First-principles data

Task: estimate the rev-vdW-DF2 result for cyclo-C(CH2CH3)CH2CH2CH2CH2/NiSi(111) (Ni/Si termination).
Answer: closest C(ads)–Si(surf) contact 1.98 Å and longest carbon-carbon bond length in the adsorbate 1.55 Å

Q: What does rev-vdW-DF2 give for CH3CHCH adsorbed on Si-terminated CoSi2(111)?
A: The closest C(ads)–Si(surf) contact is 1.85 Å, the closest C(ads)–Co(surf) contact is 2.04 Å, the intra-adsorbate C–H bond length is 1.10 Å and the longest carbon-carbon bond length in the adsorbate is 1.51 Å.

Task: estimate the rev-vdW-DF2 result for chd adsorbed on Si-terminated tetragonal MoSi2(112) (chd: 1,3-cyclohexadiene).
Answer: closest C(ads)–Si(surf) contact 1.98 Å and longest carbon-carbon bond length in the adsorbate 1.55 Å